zinc-blende gallium phosphide, B_Ga center, 1 in 27 by PBE0 -> calculated largest eigenvalue gap in the neighborhood of the Fermi level 2.981 eV, calculated HOMO-LUMO gap 2.981 eV; vs observed: undoped GaP (zincblende, F-43m): band gap 2.25 eV (indirect)
α-vanadium pentoxide (Pmmn), Zr_V center, 1 in 8 by r2SCAN+D3(BJ) -> calculated largest eigenvalue gap in the neighborhood of the Fermi level 1.409 eV, calculated HOMO-LUMO gap 1.409 eV; vs observed: undoped V2O5 (Pmmn): band gap 2.35 eV